Simulation summary

Task: estimate the r2SCAN result for the (100) surface plane of CoCu5Al (I4mm, no. 107) (slab thickness = 3.9 Å).
Answer: magnetic moment per atom 0.3 μ_B/atom

Q: What does PBEsol give for EuCa2Sn4 (Immm)?
A: The magnetic moment per atom is 1.0 μ_B/atom.

Q: What does r2SCAN give for FeRu3Co2Ni2 (Fmm2, no. 42)?
A: The magnetic moment per atom is 1.2 μ_B/atom.

Q: What does PBEsol give for the (110) surface of CrIrCo2 (Cmcm) (8.8 Å film) (remark: doubtful)?
A: The magnetic moment per atom is 0.3 μ_B/atom.

Q: What does LDA give for a (001) film of Pb2RuBiO6 (about 8 Å thick, orientation given in the ordered crystal's axes, with strontium in place of the outermost lead)?
A: The magnetic moment per atom is 0.3 μ_B/atom.

Q: What does r²SCAN+rVV10 give for the (11-20) surface plane of RbCoBiCl6 (P312, no. 149) (slab thickness = 6.7 Å)?
A: The magnetic moment per atom is 0.3 μ_B/atom.

Q: What does PBEsol give for a (100) film of TiFePt2 (about 8 Å thick ({110} on the underlying tetragonal axes), with Mn for the outermost Fe) (remark: doubtful)?
A: The magnetic moment per atom is 0.7 μ_B/atom.

Q: What does r2SCAN give for the (001) surface plane of LiTiSi2O6 clinopyroxene (C2/c, no. 15) (slab thickness = 7.4 Å)?
A: The magnetic moment per atom is 0.1 μ_B/atom.